DFT results

Ag7CuNi4Sn4 [Pm]
functional: PBE
electronic density of states near the Fermi level (within about 0.4 eV): 0.444 states/eV per atom

Ce2RuAlO6 [P4/mmm]
functional: LDA
total magnetic moment per atom: 0.13 μ_B/atom

Sr4RhSbO8 [C2/m], uniaxially strained by +0.75% along [010]
functional: PBEsol
remark: doubtful
electronic density of states near the Fermi level (within about 0.4 eV): 0.130 states/eV per atom

Sc3InN4 [Cmmm]
functional: PBE
longest center-to-vertex distance in the In coordination polyhedron: 2.356 Å

Pb2ZrSnO6 [Pmm2]
functional: PBE
calculated direct gap E_g,dir: 1.809 eV

In2Ga3AlP6 [Cm]
functional: PBEsol
lattice constant a: 20.49 Å
unit-cell parameter b: 3.938 Å
lattice constant c: 6.493 Å
density ρ: 4.131 g/cm^3
mean distance to the closest neighbouring atom: 2.383 Å
∠(a, c) of the conventional cell: 90.03 °

sodium chromite [C2/m]
functional: HSEsol
total magnetic moment per atom: 0.00 μ_B/atom

lead metastannate [Cmcm], same cell size and shape as PbGeO3
functional: r2SCAN+rVV10
Hill-averaged shear modulus G_H: 76.12 GPa
E_Hill: 206.8 GPa
Poisson's ratio (Voigt–Reuss–Hill average): 0.359
longitudinal wave speed c_L in a polycrystal: 5.794 km s⁻¹
transverse acoustic velocity v_T in polycrystalline form: 2.720 km s⁻¹

Al4TeSeS2 [P3m1]
functional: PET-OMAD-S+D3(BJ) (machine-learned potential)
wavenumber of the lowest-lying optical phonon at the Brillouin zone centre (negative if imaginary): 28.62 1/cm

3R-tungsten disulphide, P = 4.5 GPa
functional: GFN1-xTB (tight binding)
calculated energy gap: 1.56 eV
expt.: WS2 (3R, R3m) at ambient pressure: optical gap = 2.07 eV

SnGe [Imm2], biaxial ε_∥ = -1.2%, (100) plane
functional: GFN1-xTB (tight binding)
energy relative to the unstrained structure: 1.246 meV/atom
mean in-plane stress σ_∥ (positive = tensile): -0.590 GPa

HfZr3S8 [I-42m], P = 1 GPa
functional: PBE
average volume per atom: 20.7 A^3/atom